Calculated properties

| crystal | system | theory | remark | activation energy for reaction out of the adsorbed state from the Arrhenius equation at 250 °C [eV] | log10 A (s⁻¹), reaction from the adsorbed state, 250 °C | log10 k_fwd (k_fwd in s⁻¹, adsorbed reactant) at 250 °C | common logarithm of the rate coefficient for the reverse process (per second) at 250 °C | log10 of the one-way (forward) rate per site in s⁻¹ at 250 °C, with no reverse reaction |
|---|---|---|---|---|---|---|---|---|
| bare W(110) | reaction AlMe2(OiPr) → AlC4H10O* + CH3* (AlMe2(OiPr) = isopropoxodimethylaluminium) at a full inhibitor layer of butanethiol (bound by BuSH → C4H9* + S* + ½ H2; 2.7 per nm²), 1.48 nm² cell, gas at 10 Pa | transition-state theory on r2SCAN+rVV10 | not checked against measurements; from a constrained structure, not a true saddle; the inhibitors move aside, over an unknown barrier; the top may be a constrained point on the way into the layer; with estimated vibrations | 0.68 | 13.5 | 6.9 | -1.2 | -1.4 |